Relaxed structures from a DFT study of an NbOI2-type monolayer of HfOI2

They can include metastable forms, forms that only their symmetry keeps from distorting, and reference structures, such as a clean host or a free molecule. Many lattices were held, and may come from another functional.

A free-standing sheet (2 Hf, 4 I and 2 O atoms), relaxed in r2SCAN+rVV10:
8
Lattice="3.9566 0 0 0 8.1603 0 0 0 19" pbc="T T F"
I 0.049 0 7.423
I 0.049 4.08 7.423
Hf 0.049 2.04 9.5
O 2.027 2.04 9.5
Hf 0.05 6.12 9.5
O 2.028 6.12 9.5
I 0.049 0 11.577
I 0.049 4.08 11.577

A free-standing sheet (2 Hf, 4 I and 2 O atoms), relaxed in r2SCAN+rVV10 with the lattice free:
8
Lattice="3.9565 0 0 0 8.1608 0 0 0 19" pbc="T T F"
I 0.049 0 7.423
I 0.049 4.08 7.423
Hf 0.049 2.04 9.5
O 2.028 2.04 9.5
Hf 0.05 6.121 9.5
O 2.028 6.121 9.5
I 0.049 0 11.577
I 0.049 4.08 11.577

A free-standing sheet (2 Hf, 4 I and 2 O atoms), relaxed in r2SCAN:
8
Lattice="3.9629 0 0 0 8.2249 0 0 0 19" pbc="T T F"
I 0.05 0 7.429
I 0.05 4.112 7.429
Hf 0.049 2.056 9.5
O 2.03 2.056 9.5
Hf 0.05 6.169 9.5
O 2.032 6.169 9.5
I 0.05 0 11.571
I 0.05 4.112 11.571

A free-standing sheet (2 Hf, 4 I and 2 O atoms), relaxed in r2SCAN with the lattice free:
8
Lattice="3.9628 0 0 0 8.2251 0 0 0 19" pbc="T T F"
I 0.05 0 7.429
I 0.05 4.113 7.429
Hf 0.049 2.056 9.5
O 2.031 2.056 9.5
Hf 0.05 6.169 9.5
O 2.031 6.169 9.5
I 0.05 0 11.571
I 0.05 4.113 11.571

A free-standing sheet (2 Hf, 4 I and 2 O atoms), relaxed in PBEsol:
8
Lattice="3.957 0 0 0 8.1017 0 0 0 19" pbc="T T F"
I 0.05 0.021 7.436
I 0.049 4.029 7.435
O 2.028 6.076 9.395
Hf 0.05 2.025 9.482
Hf 0.049 6.075 9.527
O 2.028 2.028 9.616
I 0.049 4.073 11.574
I 0.05 8.081 11.573

A free-standing sheet (2 Hf, 4 I and 2 O atoms), relaxed in PBEsol:
8
Lattice="3.957 0 0 0 8.1017 0 0 0 19" pbc="T T F"
I 0.049 0 7.432
I 0.049 4.051 7.432
Hf 0.049 2.025 9.5
O 2.028 2.025 9.5
Hf 0.049 6.076 9.5
O 2.028 6.076 9.5
I 0.049 0 11.568
I 0.049 4.051 11.568

A free-standing sheet (2 Hf, 4 I and 2 O atoms), relaxed in PBEsol with the lattice free:
8
Lattice="3.9569 0 0 0 8.1023 0 0 0 19" pbc="T T F"
I 0.049 0 7.432
I 0.049 4.051 7.432
Hf 0.05 2.026 9.5
O 2.028 2.026 9.5
Hf 0.049 6.077 9.5
O 2.028 6.077 9.5
I 0.049 0 11.568
I 0.049 4.051 11.568

A free-standing sheet (2 Hf, 4 I and 2 O atoms), relaxed in LDA:
8
Lattice="3.9346 0 0 0 8.0023 0 0 0 19" pbc="T T F"
I 0.049 0.017 7.446
I 0.05 3.982 7.446
O 2.016 6.004 9.377
Hf 0.049 1.999 9.471
Hf 0.049 6.001 9.536
O 2.017 2.002 9.63
I 0.049 4.019 11.562
I 0.049 7.984 11.561

A free-standing sheet (2 Hf, 4 I and 2 O atoms), relaxed in LDA:
8
Lattice="3.9346 0 0 0 8.0023 0 0 0 19" pbc="T T F"
I 0.049 0 7.444
I 0.049 4.001 7.443
Hf 0.049 2.001 9.5
O 2.016 2.002 9.5
Hf 0.049 6.001 9.5
O 2.017 6 9.5
I 0.049 0 11.556
I 0.049 4.001 11.557

A free-standing sheet (2 Hf, 4 I and 2 O atoms), relaxed in LDA with the lattice free:
8
Lattice="3.9346 0 0 0 8.0022 0 0 0 19" pbc="T T F"
I 0.049 0 7.443
I 0.049 4.001 7.444
Hf 0.049 2.001 9.5
O 2.017 2 9.5
Hf 0.049 6.002 9.5
O 2.016 6.002 9.5
I 0.049 0 11.557
I 0.049 4.001 11.556

A free-standing sheet (4 Hf, 8 I and 4 O atoms), loosely relaxed in r2SCAN+rVV10:
16
Lattice="7.9131 0 0 0 8.1603 0 0 0 19" pbc="T T F"
I 0.098 3.916 7.425
I 4.055 3.885 7.424
I 0.098 7.996 7.425
I 4.055 7.964 7.424
Hf 4.053 1.818 9.501
Hf 0.097 1.873 9.502
O 2.077 1.878 9.5
O 6.033 1.878 9.501
Hf 4.053 5.898 9.501
Hf 0.097 5.953 9.5
O 2.077 5.958 9.501
O 6.033 5.958 9.502
I 0.097 3.916 11.578
I 4.054 3.884 11.578
I 0.097 7.996 11.578
I 4.054 7.965 11.578
